DFT results

formula & symmetry & method & result \\
\hline
rhombohedral F$_{6}$SrTi & R$\bar{3}$m & r²SCAN & hole mass (in the ab plane) 2.1 m_e; hole mass (along c) 11 m_e \\
tetragonal KNaCmNbO$_{5}$ & P4/nmm & r²SCAN & hole mass (in the ab plane) 2.0 m_e \\
CsKNi2Cl8 & R-3 & r²SCAN+U+rVV10 & hole mass (in the ab plane) 4.8 m_e; hole mass (along c) 17 m_e \\
CaVSiO5 & C2/c & r²SCAN+U & hole mass (at 7° from the normal to the bc plane) 2.1 m_e; hole mass (along b) 16 m_e; hole mass (at 7° from c) 19 m_e \\
orthorhombic C$_{2}$Cl$_{6}$ & - & r²SCAN+rVV10 & hole mass (along b) 1.3 m_e; hole mass (along c) 7.4 m_e; hole mass (along a) 11 m_e \\
monoclinic Cl$_{4}$KNa$_{2}$Tl & P2/m & r²SCAN+rVV10 & hole mass (at 12° from the normal to the ab plane) 0.67 m_e; hole mass (along b) 4.4 m_e; hole mass (at 12° from a) 6.2 m_e \\
trigonal FrLaO$_{8}$Se$_{2}$ & P$\bar{3}$ & r²SCAN & hole mass (in the ab plane) 5.8 m_e; hole mass (along c) 5.3 m_e \\
V3O7(OH) & P21/m & r²SCAN+rVV10 & hole mass (along b) 3.0 m_e; hole mass (at 6° from the normal to the bc plane) 3.8 m_e; hole mass (at 6° from c) 11 m_e \\
tetragonal I$_{2}$RbTl & P4/mmm & r²SCAN+rVV10 & hole mass (in the ab plane) 0.99 m_e; hole mass (along c) 0.91 m_e \\
monoclinic AmBaO$_{8}$P$_{2}$ & C2/c & r²SCAN & hole mass (at 4° from c) 5.6 m_e; hole mass (at 4° from the normal to the bc plane) 32 m_e \\
monoclinic BGaH$_{3}$KO$_{10}$P$_{2}$ & C2/c & r²SCAN & hole mass (along b) 4.1 m_e; hole mass (at 2° from the normal to the ab plane) 5.3 m_e; hole mass (at 2° from a) 20 m_e \\
rhombohedral Cl$_{2}$HLa & R3m & r²SCAN+rVV10 & hole mass (in the ab plane) 2.7 m_e; hole mass (along c) 4.7 m_e \\
BaPbBe2F8 & C2/m & r²SCAN & hole mass (along b) 3.8 m_e; hole mass (at 17° from the normal to the ab plane) 33 m_e \\
monoclinic Cs$_{3}$FeLiO$_{4}$ & Cc & r²SCAN+U & hole mass (at 13° from [101]) 5.8 m_e; hole mass (along b) 6.9 m_e; hole mass (at 13° from [10−1]) 22 m_e \\
monoclinic P$_{4}$Rb$_{5}$ & C2/m & r²SCAN+rVV10 & hole mass (at 3° from c) 1.1 m_e; hole mass (along b) 1.3 m_e; hole mass (at 3° from the normal to the bc plane) 6.6 m_e \\
orthorhombic BeO$_{6}$P$_{2}$ & C222$_{1}$ & r²SCAN & hole mass (along c) 3.7 m_e; hole mass (along a) 3.8 m_e; hole mass (along b) 4.4 m_e \\
rhombohedral O$_{6}$VY$_{3}$ & R$\bar{3}$ & r²SCAN+U & hole mass (in the ab plane) 12 m_e; hole mass (along c) 18 m_e \\
tetragonal KNaO$_{5}$SmTa & P4/nmm & r²SCAN & hole mass (in the ab plane) 1.1 m_e \\
tetragonal F$_{6}$LiNiSc & P4$_{2}$nm & r²SCAN+U & hole mass (in the ab plane) 23 m_e \\
layered LiO$_{2}$Rh & - & r²SCAN & hole mass (in the ab plane) 3.3 m_e; hole mass (along c) 5.6 m_e \\
monoclinic Ba$_{3}$Bi$_{4}$Ga$_{2}$ & C2/c & r²SCAN+rVV10 & hole mass (at 19° from the normal to the ab plane) 0.088 m_e; hole mass (at 19° from a) 0.44 m_e; hole mass (along b) 0.63 m_e \\
trigonal CeGdO$_{2}$S & P3m1 & r²SCAN & hole mass (in the ab plane) 20 m_e \\
trigonal MgSnTe$_{2}$ & P3m1 & r²SCAN+rVV10 & hole mass (in the ab plane) 0.66 m_e; hole mass (along c) 0.65 m_e \\
Pd(IO3)2 & Pbca & r²SCAN+rVV10 & hole mass (along b) 2.4 m_e; hole mass (along a) 3.1 m_e \\